The (110) surface of gold silicide (Au4Si) in C2221 (14.0 Å film) was studied in r²SCAN, where its workfunction equals 5.00 eV.
Within HSE06, rubidium chromium chloride (RbCrCl3) in C2/c (remark: not the ground state) is found to have a magnetic moment per atom of 0.80 Bohr magnetons per atom.